Simulation summary

Within r²SCAN, trigonal La3ZnIn2 (#164) is found to have an average Bader charge of La of 1.19 e, an average Bader charge of Zn of -0.94 e and an average Bader charge of In of -1.32 e.
monoclinic BaCoP2O7 (#14) was studied in r2SCAN+U, where its average Bader charge of Ba equals 1.70 e, its average Bader charge of Co equals 1.47 e, its average Bader charge of P equals 3.87 e and its average Bader charge of O equals -1.56 e.